Computed values

tetragonal TlLi2AsS4 (I-42m, No. 121), (100)-plane biaxial strain: +1.5%, cell clamped out of plane by r²SCAN -> electron effective mass 0.93 m₀